Computed values

formula; symmetry; theory; gap slope with pressure [meV/GPa]; theoretical gap slope with log volume [eV]; theoretical least direct gap slope with log volume [eV]; log moment slope with log volume; hydrostatic bulk modulus [GPa]
AgCoPO₄; P1̄, No. 2; r2SCAN+U; 23.0; -1.80; -2.55; 0.04; 78.3